First-principles data

a Ga dangling bond (backed by two As and one O) with Mg in place of the Ga near the interface of Al2O3 on cation-terminated In0.5Ga0.5As(001), 0.3 Å into the In0.5Ga0.5As from interface 2, the lower cation-terminated (001) face of In0.5Ga0.5As against Al2O3
functional: HISS
remark: one site in one model; shallow levels aren't counted; the defect moves or rebonds away from this site
stable charge state across the In0.5Ga0.5As band gap: 0.00 e